Simulation summary

CrRaF₆ (C2/m, No. 12) by hybrid DFT (HSE06) => maximum magnitude of the atomic-sphere moment μ(Cr) 1.63 Bohr magnetons